First-principles data

Calculations on Cl atom transfer from adsorbed SiCl3N(CH3)2 to the Si-terminated Mo5Si3(110) surface, leaving SiCl2N(CH3)2* with RPBE//rev-vdW-DF2 (remark: not checked against measurements) yield a reaction energy for separately adsorbed reactants and products of -0.76 eV. With PBEsol on r2SCAN geometries, we obtain for interstitial Li in amorphous Ni55W45 (atom relaxed after insertion at the largest voids, unweighted mean over sites) (remark: the same calculation in r2SCAN missed its lab check; a learned potential made the glass; other atoms move most in some hops; some hops end in hardly any well; single hops understate the barrier to diffusion) a lowest single-hop migration barrier of 1.68 eV. Calculations on In-site-doped InSb (F-43m) with 9.0×10²⁰ C atoms per cm³ (6.25% of that sublattice) (without spin-orbit coupling, r2SCAN+rVV10 cell size and shape kept as before doping, periodically spaced neutral dopants) with TASK on r2SCAN geometries (remark: not checked against measurements; its carriers are neither clearly free nor bound; the conduction band edge is ill-defined) yield a dopant-induced shift of the lowest CBM sublevel of -0.918 eV, an unfolded spectral weight of the lowest component of the split conduction band minimum of 60 %, a doping-induced shift of the second-lowest level of the split conduction band edge of 1.117 eV and a spectral weight of the second-lowest sublevel of the split CBM of 36 %. Calculations on the reaction MoO2I2* → MoO2I* + I* on Mo(321) precovered with 7.2 CH3 per nm² (1.11 nm² cell) with RPBE//rev-vdW-DF2 (remark: the layer rearranges into a higher form than its reference, and a lower one may exist; the search may have missed a lower arrangement of the layer; no saddle, and the path may rise further) yield a maximum energy along the proposed reaction path, relative to the adsorbed reactant of 0.80 eV and a barrier along the proposed path, relative to the gas-phase reactant of -0.08 eV.